{"formula": "interstitial oxygen close to the interface of m-HfO2(001) with amorphous SiO2", "case": "2.2 Å into the monoclinic HfO2 from interface 1, bonded to 2 Hf + 1 O at charge +2, bonded to 2 Hf + 1 Si at charge -2", "xc": "DFT-r2SCAN", "remark": "one site in one model; the defect moves or rebonds away from this site; not converged with the cell's size; its depth differs with its charge; the same calculation in HSE06 missed its lab check", "transition level above valence band of monoclinic HfO2 (0/-2) [eV]": 1.19}